DFT results

compound; symmetry; system; theory; remark; result
zirconium oxide ZrO₂; Pca2₁, orthorhombic; Fᵢ, chemical potentials referenced to the elemental phases; HSE06; "a lower state may be missing; not checked against measurements"; "formation energy with Fermi level in mid gap -1.35 eV; most stable charge with Fermi level in mid gap -1 e; formation energy with Fermi level at valence band top (charge -1) 1.42 eV"
cubic In₂O₃; -; Br_{O}, chemical potentials referenced to the elemental phases; rev-vdW-DF2 with HSE06 band edges; "not converged with the cell's size; not checked against measurements"; "formation energy with Fermi level in mid gap 3.00 eV; most stable charge with Fermi level in mid gap 1 e"
zinc-blende ZnSe; F-43m; Sb on Zn's site, with the pure elements as reservoirs; rev-vdW-DF2 with HSE06 band edges; not checked against measurements; "formation energy with Fermi level in mid gap 2.48 eV; most stable charge with Fermi level in mid gap 1 e"
indium nitride InN; -; Cuᵢ, chemical potentials referenced to the elemental phases; r²SCAN with HSE06 band edges; "an unsure finite-size correction; a lower state may be missing; not checked against measurements"; "formation energy with Fermi level in mid gap 1.31 eV; most stable charge with Fermi level in mid gap 1 e"
ordered Ge₀.₂₅Si₀.₇₅; P4̄m2, tetragonal; Y_{Ge}, ordered compound, μi set to the pure elements; HSE06; "a hybrid suits this metal reservoir poorly; not checked against measurements"; "formation energy with Fermi level in mid gap 2.28 eV; most stable charge with Fermi level in mid gap -1 e; formation energy with Fermi level at valence band top (charge 0) 2.46 eV; formation energy with Fermi level at valence band top (charge -1) 2.74 eV"
normal spinel MgAl₂O₄; -; Bᵢ, chemical potentials referenced to the elemental phases; HSE06; "a lower state may be missing; not checked against measurements"; "formation energy with Fermi level in mid gap 3.73 eV; most stable charge with Fermi level in mid gap 3 e; formation energy with Fermi level at valence band top (charge +3) -7.05 eV; formation energy with Fermi level at valence band top (charge +1) 1.99 eV; formation energy with Fermi level at valence band top (charge 0) 7.26 eV; formation energy with Fermi level at valence band top (charge -1) 13.09 eV"
tetragonal PbTiO₃; -; Ga_{Ti}, chemical potentials referenced to the elemental phases; r²SCAN with HSE06 band edges; not checked against measurements; "formation energy with Fermi level in mid gap 4.39 eV; most stable charge with Fermi level in mid gap -1 e"
aluminum antimonide AlSb; -; Co_{Al}, chemical potentials referenced to the elemental phases; HSE06; "a hybrid suits this metal reservoir poorly; not checked against measurements"; "formation energy with Fermi level in mid gap 0.63 eV; most stable charge with Fermi level in mid gap -1 e; formation energy with Fermi level at valence band top (charge 0) 1.31 eV; formation energy with Fermi level at valence band top (charge -1) 1.50 eV; formation energy with Fermi level at valence band top (charge -2) 3.24 eV"
cuprite (Cu₂O); -; Mn_{Cu}, chemical potentials referenced to the elemental phases; rev-vdW-DF2 with HSE06 band edges; not checked against measurements; "formation energy with Fermi level in mid gap -0.32 eV; most stable charge with Fermi level in mid gap 1 e"
gallium antimonide GaSb; -; Na_{Ga}, chemical potentials referenced to the elemental phases; rev-vdW-DF2 with HSE06 band edges; "an unsure finite-size correction; not checked against measurements"; "formation energy with Fermi level in mid gap 1.07 eV; most stable charge with Fermi level in mid gap -2 e"
h-BN; -; Hf_{B}, chemical potentials referenced to the elemental phases; rev-vdW-DF2 with HSE06 band edges; "not converged with the cell's size; not checked against measurements"; "formation energy with Fermi level in mid gap 3.65 eV; most stable charge with Fermi level in mid gap 1 e"
anatase TiO₂; I4₁/amd, tetragonal; Moᵢ, chemical potentials referenced to the elemental phases; r²SCAN with HSE06 band edges; "a lower state may be missing; an unsure finite-size correction; not checked against measurements"; "formation energy with Fermi level in mid gap -3.94 eV; most stable charge with Fermi level in mid gap 6 e"
C; Fd3̄m, cubic; Gd_{C}, chemical potentials referenced to the elemental phases; rev-vdW-DF2 with HSE06 band edges; "not converged with the cell's size; the guest's 4f shell is frozen; not checked against measurements"; "formation energy with Fermi level in mid gap 17.00 eV; most stable charge with Fermi level in mid gap -1 e"
CuAu-ordered Ga₀.₅Al₀.₅As; -; Ti_{Ga}, ordered compound, μi set to the pure elements; r²SCAN with HSE06 band edges; not checked against measurements; "formation energy with Fermi level in mid gap 0.43 eV; most stable charge with Fermi level in mid gap 0.00 e"
zinc-blende BP; F4̄3m, cubic; H_{P}, chemical potentials referenced to the elemental phases; HSE06; not checked against measurements; "formation energy with Fermi level in mid gap 5.25 eV; most stable charge with Fermi level in mid gap 0.00 e; formation energy with Fermi level at valence band top (charge +2) 4.61 eV; formation energy with Fermi level at valence band top (charge +1) 4.64 eV; formation energy with Fermi level at valence band top (charge 0) 5.25 eV; formation energy with Fermi level at valence band top (charge -1) 6.70 eV"
2H-WSe₂; -; Be_{W}, chemical potentials referenced to the elemental phases; HSE06; "a lower state may be missing; a hybrid suits this metal reservoir poorly; not checked against measurements"; "formation energy with Fermi level in mid gap 3.83 eV; most stable charge with Fermi level in mid gap -1 e; formation energy with Fermi level at valence band top (charge -1) 4.58 eV; formation energy with Fermi level at valence band top (charge -2) 5.59 eV"
B-Ta₂O₅; -; Arᵢ, chemical potentials referenced to the elemental phases; rev-vdW-DF2 with HSE06 band edges; "a lower state may be missing; not checked against measurements"; "formation energy with Fermi level in mid gap 4.68 eV; most stable charge with Fermi level in mid gap 0.00 e"
3R-MoS2; R3m; Ga on Mo's site, with the pure elements as reservoirs; r²SCAN+rVV10 with HSE06 band edges; not checked against measurements; "formation energy with Fermi level in mid gap 4.44 eV; most stable charge with Fermi level in mid gap -1 e"
magnesium oxide MgO; -; Ba_{Mg}, chemical potentials referenced to the elemental phases; r²SCAN with HSE06 band edges; "not converged with the cell's size; not checked against measurements"; "formation energy with Fermi level in mid gap 5.96 eV; most stable charge with Fermi level in mid gap 0.00 e"
diamond cubic Si; Fd-3m; Ga on Si's site, with the pure elements as reservoirs; HSE06; not checked against measurements; "formation energy with Fermi level in mid gap 0.58 eV; most stable charge with Fermi level in mid gap -1 e; formation energy with Fermi level at valence band top (charge 0) 0.96 eV; formation energy with Fermi level at valence band top (charge -1) 1.16 eV"
rutile MgF₂; -; Mo_{Mg}, chemical potentials referenced to the elemental phases; r²SCAN with HSE06 band edges; not checked against measurements; "formation energy with Fermi level in mid gap 4.74 eV; most stable charge with Fermi level in mid gap 1 e"
C-type Sc₂O₃; -; Clᵢ, chemical potentials referenced to the elemental phases; HSE06; "a lower state may be missing; not checked against measurements"; "formation energy with Fermi level in mid gap 3.44 eV; most stable charge with Fermi level in mid gap -1 e; formation energy with Fermi level at valence band top (charge +3) 0.67 eV; formation energy with Fermi level at valence band top (charge +1) 2.50 eV; formation energy with Fermi level at valence band top (charge -1) 6.29 eV"
HfSiO4; I41/amd; Bi on Hf's site, with the pure elements as reservoirs; rev-vdW-DF2 with HSE06 band edges; not checked against measurements; "formation energy with Fermi level in mid gap 7.84 eV; most stable charge with Fermi level in mid gap -1 e"
ordered Sc₀.₁₂₅Al₀.₈₇₅N; Cm, monoclinic; Ni_{Sc}, ordered compound, μi set to the pure elements; r²SCAN with HSE06 band edges; not checked against measurements; "formation energy with Fermi level in mid gap 4.67 eV; most stable charge with Fermi level in mid gap 0.00 e"
t-HfO₂; -; As_{O}, dopant-favourable growth limit, (Δμ_As, Δμ_O) = (-0.22, -4.59) eV with respect to the elements; r²SCAN with HSE06 band edges; not checked against measurements; formation energy with Fermi level in mid gap 4.03 eV
indium antimonide InSb; -; Ni_{In}, chemical potentials referenced to the elemental phases; rev-vdW-DF2 with HSE06 band edges; "an unsure finite-size correction; not checked against measurements"; "formation energy with Fermi level in mid gap 1.25 eV; most stable charge with Fermi level in mid gap -1 e"
hexagonal La₂O₃; P3̄m1, trigonal; Agᵢ, chemical potentials referenced to the elemental phases; rev-vdW-DF2 with HSE06 band edges; "a lower state may be missing; not checked against measurements"; "formation energy with Fermi level in mid gap 3.30 eV; most stable charge with Fermi level in mid gap 1 e"
romarchite (SnO); -; Liᵢ, chemical potentials referenced to the elemental phases; rev-vdW-DF2 with HSE06 band edges; "an unsure finite-size correction; a lower state may be missing; not checked against measurements"; "formation energy with Fermi level in mid gap 0.07 eV; most stable charge with Fermi level in mid gap 1 e"
calcium fluoride CaF₂; Fm3̄m, cubic; Taᵢ, chemical potentials referenced to the elemental phases; r²SCAN with HSE06 band edges; "a lower state may be missing; an unsure finite-size correction; not checked against measurements"; "formation energy with Fermi level in mid gap 3.35 eV; most stable charge with Fermi level in mid gap 3 e"
ferroelectric LiNbO3; R3c; W on Li's site, with the pure elements as reservoirs; HSE06; "an unsure finite-size correction; a hybrid suits this metal reservoir poorly; not checked against measurements"; "formation energy with Fermi level in mid gap -1.50 eV; most stable charge with Fermi level in mid gap 5 e; formation energy with Fermi level at valence band top (charge +5) -14.58 eV"
rhombohedral perovskite LaAlO₃; -; Sn_{Al}, chemical potentials referenced to the elemental phases; HSE06; not checked against measurements; "formation energy with Fermi level in mid gap 5.00 eV; most stable charge with Fermi level in mid gap 1 e; formation energy with Fermi level at valence band top (charge +1) 2.29 eV"
zinc-blende Ge₀.₅Si₀.₅; F4̄3m, cubic; F_{Ge}, chemical potentials referenced to the elemental phases; r²SCAN with HSE06 band edges; not checked against measurements; "formation energy with Fermi level in mid gap -0.22 eV; most stable charge with Fermi level in mid gap 0.00 e"